When the reaction HCl(g) → HCl(surface, split or whole) on hydroxylated α-Al2O3(0001), with 15.3 bridging OH per nm², after adsorbing 5.8 HCl per nm² (1.37 nm² cell) is calculated with r²SCAN+rVV10 (remark: not checked against measurements), the average reaction energy from zero to this coverage is -0.69 eV and the mean energy change of the reaction on going from 4.4 nm⁻² to this coverage is -0.59 eV. When the etch step (*O)3SiCl + HCl(g) → (*O)2SiCl2 + *OH (HCl breaking the Si-O back bond) on amorphous SiO2 with a surface OH density of 4.1 nm⁻² (Si site, reactant r(Si-O) = 1.61, 1.62, 1.64 Å and r(Si-Cl) = 2.04 Å, rupture of the 1.64 Å bond, A_cell = 1.45 nm²) is calculated with r²SCAN+rVV10 (remark: one patch of a glass that a learned potential made; one site of one small amorphous model; the reference surface relaxed to a lower form; the surface is metastable, as it has a lower form), the final-state length of the newly formed Si–Cl bond is 2.04 Å and the final-state length of the newly formed O–H bond is 0.97 Å. We ran HSE06 on r²SCAN geometries on an In atom (with a share of the trapped electrons; neighbours O at 2.10, 2.10, 2.12 and 2.13 Å; nearest metal In at 2.93 Å; 2.44 Å from the defect) at an O vacancy (charge 0; the missing O was bonded to 2 In and 1 Ga; nearest metals In at 2.0 Å, In at 2.4 Å, Ga at 2.6 Å, Zn at 3.1 Å and In at 3.8 Å) in amorphous In-Ga-Zn oxide (In:Ga:Zn = 1:1:2) (remark: such values missed their lab check, which had only other elements; a learned potential made the glass) and found that its ¹¹⁵In nuclear quadrupole coupling constant (C_Q) is 95 MHz and its η (EFG) is 0.35. When polar orthorhombic (Pca21) ZrO2 with uncompensated vacancies on 4.69% of the O sites (stress-free, Zr32O61 cell) is calculated with r2SCAN meta-GGA (remark: not checked against measurements), the a is 5.281 Å, the unit-cell parameter b is 5.076 Å and the cell length c is 5.070 Å. We ran DD-RSH-CAM on interstitial Pd in wurtzite AlN [P63mc] (remark: a lower state may be missing; less sure for a partly filled d or f shell; this method missed its lab check) and found that its charge-state transition level (2+/3+) referenced to the VBM is 0.56 eV, its charge-state transition level (2+/3+) under the CBM is 5.84 eV, its charge-state transition level (1+/2+) referenced to the VBM is 1.89 eV, its charge-state transition level (1+/2+) under the CBM is 4.51 eV, its charge-state transition level (0/1+) referenced to the VBM is 2.46 eV and its charge-state transition level (0/1+) under the CBM is 3.93 eV. We ran HSE06 + transition-state theory with r²SCAN prefactors on H at an interstitial site in amorphous In-Ga-Zn oxide (In:Ga:Zn = 1:4:1 at. ratio) (174-atom model no. 1) (remark: a learned potential made the glass; the activation energy is too high, to judge by measurements) and found that its Ea from an Arrhenius fit of the defect diffusivity over 100–400 °C, charge state +1 is 1.16 eV and its log₁₀(D₀ / cm² s⁻¹) for charge state +1, 100–400 °C is -1.8. We ran LAK on r²SCAN geometries on an In atom (neighbours O at 2.12, 2.15, 2.18, 2.21 and 2.26 Å; H at 1.91 Å; nearest metal In at 3.23 Å; 1.91 Å from the defect) at an O vacancy holding one H (charge +1; as H on metal; the missing O was bonded to 4 In; nearest metals In at 1.9 Å, In at 2.2 Å, In at 2.3 Å, In at 2.5 Å and In at 3.7 Å) in In2O3 with an amorphous structure (remark: such values missed their lab check, which had only other elements; a learned potential made the glass) and found that its ¹¹⁵In nuclear quadrupole coupling constant (C_Q) is 100 MHz and its η (EFG) is 0.15. When layered hexagonal (held flat) AlN with Y on 16.7% of the cation sites (clamped to the wurtzite phase's (0001) plane at +3% biaxial strain, one quasi-random Al40Y8N48 cell) is calculated with r²SCAN+rVV10 (remark: not checked against measurements), the a is 3.321 Å and the cell length c is 4.483 Å. We ran harmonic transition-state theory on RPBE//rev-vdW-DF2 on Si2H6(ads) → SiH3SiH2(ads) + H(ads) on C54 TiSi2(111) (Si termination, N(CH3)2 precoverage 3.7 nm⁻²) (A = 1.36 nm²) (remark: the layer rearranges into a higher form than its reference, and a lower one may exist; the barrier may be far too high, as the top wasn't joined to the reactant; no saddle, as the path falls straight to the products) and found that its lg(k_rev/s⁻¹) at 300 °C, site-normalised, unit coverages is 0.6 and its base-10 logarithm of the reaction probability per incident gas molecule at 300 °C, if not blocked by the layer is -22.2. When P2* on the Ni-terminated δ-Ni2Si(100) surface (axes b < a < c) is calculated with RPBE//rev-vdW-DF2 (remark: the same calculation in rev-vdW-DF2 missed its lab check), the ΔEf [PH3(g)/H2(g) reference] is -1.43 eV. We ran r²SCAN+rVV10 on one Cd atom on defect-free freestanding single-layer 1H-MoTe2 (at the relaxed adatom position) (remark: this method missed its lab check) and found that its perpendicular distance from the mid-plane of the sheet is 4.77 Å. We ran HSE06 hybrid DFT on an O vacancy with added 2 H near the interface of amorphous Al2O3 on amorphous InGa3Zn2O8 (0.3 Å into the amorphous InGa3Zn2O8 from interface 1) (remark: one site in one model) and found that its M_tot (spin) for charge state +1 is 1 Bohr magnetons and its largest atomic Hirshfeld spin population, on H, charge state +1 is 0.36 Bohr magnetons. We ran DFT-LDA on anatase TiO2 with 1 Ca for Ti and 1 O vacancy in 8 formula units (lowest arrangement found, stress-free, space group Cm, the ideal anatase cell's axes a ≤ b) (remark: the same calculation in PBEsol on the r2SCAN+rVV10 structure missed its lab check; the anatase cell is probably only metastable) and found that its high-frequency dielectric constant along a is 6.02, its high-frequency dielectric constant along b is 5.37 and its high-frequency relative permittivity parallel to the c axis is 5.58. We ran r2SCAN meta-GGA on H at an interstitial site in amorphous In-Ga-Zn oxide (In:Ga:Zn = 3:1:1 at. ratio) (site average, EF at the conduction-band edge, referenced to ½H2) (remark: a learned potential made the glass; not checked against measurements; some of its traps are shallow in r2SCAN, and may ionise in a larger cell) and found that its ΔEf (charge -1) is 1.08 eV. When the gas-phase reaction PtO2 → PtO + O is calculated with a collision-limit estimate on ωB97M(2)//PBE0-D3(BJ) with Lindemann falloff (remark: not checked against measurements), the upper bound on the rate constant as log10(k/s⁻¹), 300 °C, 100 Pa N2 is -34.8. When the aqueous cleavage of the Si-C bond of Si(OH)3-CH2OH (a cluster model of a low-k film, as made or after a plasma) by HF (3 extra explicit H2O, [etchant] = 1 M, associative pathway) is calculated with PBE0-D3(BJ)/SMD//B3LYP-D4 (remark: this method missed its lab check; the change with temperature is unreliable), the log10 of the Eyring rate constant per bond (s⁻¹) at 80 °C and 1 M etchant is -10.5. When SiHN(C(CH3)(NCH3))(CH3)* → Me-amd* + SiH* on the Ru(10-11) surface (Me-amd: N,N'-dimethylacetamidinate) is calculated with r²SCAN+rVV10//rev-vdW-DF2 (remark: not checked against measurements), the surface reaction energy ΔE, each adsorbate in its own cell is -0.63 eV. We ran HSE06 hybrid DFT on an aluminum vacancy in AlAs (ground-state configuration in each charge state) (remark: the same atoms are lower as another defect; the spin is unsure; not checked against measurements) and found that its lowest principal value of the elastic dipole tensor for q = +1, EF = E_VBM (positive = expansive) is 1.4 eV, its elastic dipole P_mid (intermediate eigenvalue, positive for outward expansion of the crystal), charge +1, EF = VBM is 3.2 eV and its highest elastic dipole principal value for the defect with charge +1, Fermi level at the top of the valence band (expansion positive) is 3.2 eV. We ran LAK on r²SCAN geometries on an O atom (bonded to 1 Ga and 2 Zn; 3.67 Å from the defect) at an O vacancy (charge +2; the missing O was bonded to 1 Ga and 3 Zn; nearest metals Zn at 2.3 Å, Zn at 2.4 Å, Ga at 2.7 Å, Zn at 2.7 Å and Zn at 3.2 Å) in amorphous oxide of Ga and Zn in the atomic ratio 1:5 (remark: such values missed their lab check; a learned potential made the glass) and found that its C_Q(¹⁷O) is -4.69 MHz. We ran ωB97M-V//PBE0-D3(BJ) on the gas-phase reaction AlMe2(NEtMe) → AlMe2 + NEtMe (remark: not checked against measurements) and found that its enthalpy of bond dissociation at 298 K is 402.1 kJ mol⁻¹, its reaction free energy at 298 K and 1 bar is 347 kJ mol⁻¹, its reaction free energy at 500 K and 1 bar is 309 kJ mol⁻¹ and its reaction free energy at 700 K and 1 bar is 271 kJ mol⁻¹. When substitutional gallium on the titanium site in TiAl3 [No. 139] is calculated with PBEsol on r²SCAN geometries (remark: not checked against measurements), the defect formation energy of dissolved Ga, chemical potentials fixed by bulk Ga and bulk Ti is 2.34 eV. We ran GGA-PBEsol on the structure consisting of two bcc W(110) leads separated by 7 monolayers of bcc Ta(110) (stacking listed from the bottom, up to 2.7% strain, close-packed rows aligned) (remark: the same calculation in r2SCAN missed its lab check; an idealized interface) and found that its thermodynamic work of adhesion, Ta/upper W interface is 6.56 J m⁻². When t-ZrO2:Gd (P42/nmc) with 12.5% Gd on the cation sublattice and 3.12% charge-compensating V_O on the O sublattice (zero pressure, one Zr28Gd4O62 SQS) is calculated with r²SCAN+rVV10, the effective coordination number around Gd is 7.8, the mean bond length at Gd sites is 2.361 Å, the effective coordination number around Zr is 6.7, the mean bond length at Zr sites is 2.154 Å, the effective coordination number around O is 3.5 and the mean bond length at O sites is 2.173 Å. When Pd3Pb [Pm-3m] is calculated with PBEsol + Boltzmann transport with electron-phonon scattering (remark: the same calculation in r2SCAN missed its lab check on Hall coefficients for a constant mean free path), the weak-field ordinary Hall coefficient at 295 K is 21.0 ×10⁻¹⁰ m³/C and the lattice-scattering-limited Hall mobility at 295 K is 64 cm² V⁻¹ s⁻¹.